Computed values

PET-MAD (a learned potential) run on Si diffusion step along the Si(I)-O-Si(IV) bridge at the Si(111)-SiO2 boundary (structure A, across 17, 139° Si-O-Si angle) finished: formation energy with the atom's chemical potential taken in crystalline Si = 3.14 eV, reaction energy of the hop = 0.721 eV